Calculated properties

When scandium sesquitelluride [Fddd, No. 70] is calculated with r2SCAN+rVV10, the net magnetization is 0.00 Bohr magnetons per atom.
We ran r2SCAN meta-GGA on CeFe4Al8 intermetallic [I4/mmm, #139] and found that its net magnetization is 0.02 Bohr magnetons per atom.
When Ca<sub>3</sub>Pd<sub>2</sub>Pb<sub>2</sub> [Pbcm, No. 57] is calculated with r2SCAN meta-GGA, the net magnetization is 0.00 Bohr magnetons per atom.
We ran r2SCAN meta-GGA on Nb<sub>5</sub>Si<sub>4</sub> [Pnma, No. 62] and found that its net magnetization is 0.00 Bohr magnetons per atom.
We ran r2SCAN+rVV10 on Y<sub>6</sub>CrGe<sub>2</sub>S<sub>14</sub> [P1, No. 1] (remark: the magnetic order is undecided) and found that its net magnetization is 0.17 Bohr magnetons per atom.
When La<sub>24</sub>HfTi<sub>11</sub>O<sub>60</sub> [Pm, No. 6] is calculated with r2SCAN meta-GGA, the net magnetization is 0.00 Bohr magnetons per atom.
We ran r2SCAN meta-GGA on Ti<sub>2</sub>Ge<sub>3</sub> [Immm, No. 71] and found that its net magnetization is 0.00 Bohr magnetons per atom.
When Hf<sub>4</sub>BN<sub>2</sub> [C2/m, No. 12] is calculated with r2SCAN meta-GGA, the net magnetization is 0.00 Bohr magnetons per atom.
We ran HSE06 hybrid DFT on Na<sub>2</sub>Sn<sub>4</sub>O<sub>9</sub> [P-3c1, No. 165] and found that its net magnetization is 0.00 Bohr magnetons per atom.
We ran HSEsol on Ba<sub>4</sub>In<sub>6</sub>O<sub>13</sub> [Iba2, No. 45] and found that its net magnetization is 0.00 Bohr magnetons per atom.
We ran r2SCAN meta-GGA on cubic perovskite BaMoO<sub>3</sub> and found that its net magnetization is 0.00 Bohr magnetons per atom.
We ran r2SCAN meta-GGA on Ba<sub>2</sub>AgO<sub>3</sub> [Cmcm, No. 63] and found that its net magnetization is 0.00 Bohr magnetons per atom.
When Sr2ZnWO6 [P21/c] is calculated with r2SCAN meta-GGA, the net magnetization is 0.00 Bohr magnetons per atom.
When Sr15SnNb8O24N8 [Cm] is calculated with r2SCAN meta-GGA, the net magnetization is 0.00 Bohr magnetons per atom.
We ran r2SCAN meta-GGA on CaPtAl<sub>3</sub> [I4mm, No. 107] and found that its net magnetization is 0.00 Bohr magnetons per atom.
We ran r2SCAN meta-GGA on BiZrO<sub>4</sub> [P-1, No. 2] and found that its net magnetization is 0.00 Bohr magnetons per atom.